Calculated properties

formula & symmetry & case & theory & result \\
\hline
KAuO2 & C2/m & - & r2SCAN+rVV10 & formation energy per atom -0.92 eV per atom \\
lithium calcium cobalt nitride (LiCa₂CoN₂) & Pmmm & transition: Néel & r2SCAN linear response & linear-response Curie–Weiss temperature Θ_CW -1044 K; spin-wave bandwidth (linear response) 537 meV; linear-response magnon speed 281.7 km/s \\
barium lanthanum zinc sulfide (BaLa₂ZnS₅) & I4/mcm & - & HSE & calculated bandgap 2.29 eV \\
rubidium nickel fluoride (Rb₂NiF₆) & Fm3̄m & - & HSE & calculated bandgap 4.68 eV \\
hafnium platinum nitride (Hf₃PtN) & Pm3̄m & - & GGA-PBE & formation energy per atom -1.10 eV per atom \\
titanium tin antimonide (Ti₂SnSb₃) & Cmcm & - & r²SCAN & ρ_calc 7.39 g/cm^3; formation energy with respect to competing phases 34 meV per atom; cohesive energy 3.74 eV per atom; total density of states (TDOS) at E_F 0.61 per eV per atom \\
thallium barium telluride (Tl₄BaTe₃) & P4/ncc & - & r2SCAN+rVV10 & ρ_calc 7.85 g/cm^3; formation energy with respect to competing phases 7 meV per atom; cohesive energy 3.17 eV per atom \\
cesium cadmium fluoride (Cs₅Cd₂F₉) & I4/mmm & - & r²SCAN & ρ_calc 5.00 g/cm^3; formation energy with respect to competing phases 3 meV per atom; cohesive energy 3.63 eV per atom \\